Calculated properties

Within r²SCAN, an O atom (bonded to 2 In and 1 Ga at 1.82 to 2.20 Å) in amorphous InGaZnO4 of low density (5.53 g/cm³) (defect-free, quenched sample 1) (remark: such values missed their lab check; a learned potential made the glass) is found to have a C_Q (e²qQ/h) of ¹⁷O of 4.66 MHz and an electric field gradient asymmetry parameter of 0.58.